[r2SCAN] Cu2Sc2SeSTe2 [C2]: density = 5.483 g/cm³, average nearest-neighbor distance ⟨dNN⟩ = 2.441 Å, a = 13.61 Å, length of lattice vector b = 4.227 Å, cell length c = 6.396 Å, angle between the a and c axes of the conventional cell = 106.3 deg
[SOGGA] Ga₆HfSc [P4/mmm]: calculated band gap Eg = 0.00 eV
[optPBE-vdW] W₃Ta₂Ti [P4/mmm]: volume = 16.8 Å³ per atom
[PET-OMAD-S (machine-learned potential)] ordered CaMg₁.₅Zn₀.₅ [R3̄m]: formation energy per atom = -0.13 eV per atom
[BEEF-vdW] CoNbGe [P4/nmm]: electronic density of states near the Fermi level (within about 0.2 eV) = 0.462 states/eV per atom
[PBEsol] YGa3N4 [Pmm2] (remark: without LO-TO splitting): highest optical phonon frequency at Γ = 677 1/cm
[PBEsol] ordered Sn₀.₁₂₅Si₀.₈₇₅ [Amm2], uniaxial strain ε = +0.75% along [001]: lowest zone-center optical phonon frequency (negative if imaginary) = 55.43 1/cm, mean phonon thermal conductivity κph at a temperature of 300 K = 38.21 W m⁻¹ K⁻¹, direction-averaged lattice contribution to the thermal conductivity at 300 K with every element isotopically pure = 41.57 W m⁻¹ K⁻¹
[PET-OMat-S+D3(BJ) (machine-learned potential)] Ga5P2As2Sb [R3m], at 6 GPa (remark: without LO-TO splitting): highest optical phonon frequency at Γ = 391 1/cm
[HSE06] HgPb₃Se₂Te₂ [R3̄m]: calculated minimum direct band gap = 1.058 eV
[PBEsol] YLiOSe [R3m]: formation energy per atom = -2.25 eV per atom
[HSE06] CuPt₂Sc [I4/mmm]: θD^el = 309.1 K
[LDA] AgTlSnCl5F [P1]: calculated band gap Eg = 2.19 eV
[r2SCAN] AlIn₂P₂Sb [P3m1]: lowest zone-center optical phonon frequency (negative if imaginary) = 47.53 1/cm, mean phonon thermal conductivity κph at a temperature of 300 K = 34.47 W m⁻¹ K⁻¹, phonon thermal conductivity perpendicular to the c-axis at 300 K = 36.89 W m⁻¹ K⁻¹, direction-averaged lattice contribution to the thermal conductivity at 300 K with every element isotopically pure = 34.81 W m⁻¹ K⁻¹
[SevenNet-0 (machine-learned potential)] Cu₅Pd₃ [Cmmm]: volume = 13.4 Å³ per atom
[r2SCAN] Zn₆CdSe₇ [R3m] (remark: without LO-TO splitting): highest optical phonon frequency at Γ = 244 1/cm
[HSEsol] Cd3As2O8 [P-1]: bulk modulus B0 = 60 GPa
[rSCAN] Ti₂WTa₂C₅ [P3m1], lattice parameters set to Ta₂WMo₂C₅ values: electronic density of states near the Fermi level (within about 0.2 eV) = 0.500 states/eV per atom
[rSCAN] HfZrGe₂Sb₂ [P4mm], lattice parameters set to ZrNbGe₂Sb₂ values: electronic density of states near the Fermi level (within about 0.2 eV) = 0.307 states/eV per atom
[PBEsol] Nb₂Pb₂O₇ [C2/m], lattice parameters set to Sn₂Nb₂O₇ values: calculated minimum direct band gap = 2.446 eV
[r2SCAN+SOC] PtCaN [P4₂/mmc], (110) biaxial strain, ε = +3%: volume = 17.3 Å³ per atom
[BLYP] GaZr₂Sb₃ [P4̄m2]: electronic density of states near the Fermi level (within about 0.2 eV) = 0.452 states/eV per atom
[r2SCAN] Cd₂Cu₄SiGeS₈ [Pm]: hole conductivity effective mass (directional harmonic mean) = 0.597 m_e, highest Γ-point phonon frequency of the simulation cell = 502.9 1/cm, enthalpy of mixing ΔH_mix from the Pmn21 end members Cu₂CdSiS₄ and Cu₂CdGeS₄ = 0.730 meV atom⁻¹
[PBEsol] ZnLaSbN [R3m]: out-of-plane (c-axis) ρλ product = 157.1 10⁻¹⁶ Ω m²
[PBEsol] ZnHgSeTe [P3m1]: formation energy per atom = -0.31 eV per atom